DFT results

GGA-PBEsol run on tetragonal germanium(IV) oxide, hydrogen interstitial, charge state +1 finished: on-site force constant of H along the softest direction = 2.9 eV/Å², intermediate principal value of the onsite force-constant tensor Φii of the hydrogen atom = 5.4 eV/Å², on-site spring constant k_max of hydrogen in the direction of greatest stiffness = 30.9 eV/Å²